We ran r²SCAN on ThB2C (#166) and found that its volume is 12.4 A^3/atom.